Calculated properties

formula, space group, system, theory, remark, result
In2CuCo, "P6/mmm, hexagonal", "neutral Cu_In (next to 6 Co), supercell of 36 atoms", DFT-LDA, -, N(E) within ~0.4 eV of EF 0.730 states/eV per atom; spin polarization near EF -49.12 %; highest spin moment of any atom 1.300 μ_B
Ni2AuCu8, C2/m, "(001) surface, 16.5 Å film", r²SCAN, -, N(E) within ~0.2 eV of EF 0.447 states/eV per atom
Cr2W3V3, -, "(010)-oriented film, film thickness ca. 8 Å, Miller indices {110} in the underlying tetragonal lattice, Nb substitution at the outermost V positions", HSE, -, calculated E_gap 0.00 eV
In4GaPSb4, Cm, "(010) surface, 8.9 Å film", r²SCAN, -, ionisation energy 4.88 eV
B3NPAs, Cm, -, r²SCAN+rVV10, -, N(E) within ~0.4 eV of EF 0.066 states/eV per atom
Ga6ScLa, "P4/mmm, tetragonal", "Ge_Ga (next to 8 Ga, 2 La and 2 Sc), 1 of 24 replaced", HSE, -, substitution energy 0.04 eV
Ga3RhY2, -, "(10-10)-oriented film, around 14 Å in thickness, indices relative to the ordered structure's axes, outermost Ga exchanged for In", HSE, -, calculated E_gap 0.00 eV
WMn2, Fd-3m, "Fe substituting for Mn, 1 in 16", optB86b-vdW, doubtful: it includes the strain energy of another functional's geometry, substitution energy 0.04 eV